amorphous SiO2 surface model (OH coverage = 4.1 nm⁻²), band of the skeletal bend at CH bonded to two C and Hf (mixed with the skeletal bend at Hf bonded to five C and three O; bend of CH bonded to two C and Hf; 2 modes per cell) at the reacting site after the step O-H* + (O)2Hf(C5H5)(NMe2)* → (O)3Hf(C5H5)* + HNMe2 (earlier: HfCp(NMe2)3 binds at O-H and loses NMe2 as HNMe2, then the grafted group loses NMe2 as HNMe2 to another O-H), cell area 1.5 nm² by r²SCAN+rVV10 (remark: one small patch, and a learned potential made the glass; the product may have lower forms) → relative contribution of the named vibration to the band 54 %